We ran DFT (PBEsol) on Cs2BaH4 [I4/mmm] and found that its elastic constant C13 is 5.44 GPa, its elastic constant C33 is 27.31 GPa, its elastic constant C44 is 4.05 GPa, its Poisson's ratio (Hill average) is 0.283, its longitudinal speed of sound in a polycrystal is 2.572 km/s and its transverse speed of sound in a polycrystal is 1.414 km/s.